## Sc₂Mg₂AgAu₂Zn (P-4m2)
r²SCAN results
width of hyperbolic range: 0.00 eV
mean interband ε2 from 800 to 2500 nm: 35

## La₅B₂O₂N₄ (C2/m)
r²SCAN results
width of hyperbolic range: 0.00 eV
mean interband ε2 from 800 to 2500 nm: 14

## Pd8GeSb2 (C2/m)
r²SCAN results
width of hyperbolic range: 0.00 eV
mean interband ε2 from 800 to 2500 nm: 34

## Ca3MgGa2 (P4/mmm)
r²SCAN results
width of hyperbolic range: 0.00 eV
mean interband ε2 from 800 to 2500 nm: 33

## Ba₈Au₃In₂ (Cmmm)
r²SCAN results
width of hyperbolic range: 0.00 eV
mean interband ε2 from 800 to 2500 nm: 23

## Zr₈Ta (I4/mmm)
r²SCAN results
width of hyperbolic range: 0.00 eV
mean interband ε2 from 800 to 2500 nm: 30

## Ca₃RhZn₃ (C2/m)
r²SCAN results
width of hyperbolic range: 0.00 eV
mean interband ε2 from 800 to 2500 nm: 33

## Tb₅Au₂Sb (I4/mcm)
r²SCAN results
width of hyperbolic range: 0.00 eV
mean interband ε2 from 800 to 2500 nm: 36

## Sr₂CaAu₄Ga₃ (P-4m2)
r²SCAN results
width of hyperbolic range: 0.00 eV
mean interband ε2 from 800 to 2500 nm: 40

## Sc₄ZrRu (P4/mmm)
r²SCAN results
width of hyperbolic range: 0.00 eV
mean interband ε2 from 800 to 2500 nm: 40

## Ca₅Au₄Bi (P4/mmm)
r²SCAN results
width of hyperbolic range: 0.00 eV
mean interband ε2 from 800 to 2500 nm: 16

## Au₄GaSn (C2/m)
r²SCAN results
width of hyperbolic range: 0.00 eV
mean interband ε2 from 800 to 2500 nm: 44

## YZr₂Ir₃ (P4/mmm)
r²SCAN results
width of hyperbolic range: 0.00 eV
mean interband ε2 from 800 to 2500 nm: 34

## TaNb₃W₄ (Pmmm)
r²SCAN results
width of hyperbolic range: 0.00 eV
mean interband ε2 from 800 to 2500 nm: 25

## Ti2ZnN (P63/mmc)
r²SCAN results
width of hyperbolic range: 0.00 eV
mean interband ε2 from 800 to 2500 nm: 29

## Y₃AgZn₈ (R3m)
r²SCAN results
width of hyperbolic range: 0.00 eV
mean interband ε2 from 800 to 2500 nm: 54

## SrMgAgZn₂ (Imm2)
r²SCAN results
width of hyperbolic range: 0.00 eV
mean interband ε2 from 800 to 2500 nm: 34

## Nb₂Ni₃Al (P6₃/mmc)
r²SCAN results
width of hyperbolic range: 0.00 eV
mean interband ε2 from 800 to 2500 nm: 50

## YRhBC (P4/nmm)
r²SCAN results
width of hyperbolic range: 0.00 eV
mean interband ε2 from 800 to 2500 nm: 22

## TiW₅ (Cmmm)
r²SCAN results
width of hyperbolic range: 0.00 eV
mean interband ε2 from 800 to 2500 nm: 46

## CaIn₂Ga (I4/mmm)
r²SCAN results
width of hyperbolic range: 0.00 eV
mean interband ε2 from 800 to 2500 nm: 55

## Y₃Ir₅B₂ (P4/mbm)
r²SCAN results
width of hyperbolic range: 0.00 eV
mean interband ε2 from 800 to 2500 nm: 36

## Ni4GaSn (Pmc21)
r²SCAN results
width of hyperbolic range: 0.00 eV
mean interband ε2 from 800 to 2500 nm: 51

## Sc₄IrAu₂Zn (R-3m)
r²SCAN results
width of hyperbolic range: 0.00 eV
mean interband ε2 from 800 to 2500 nm: 28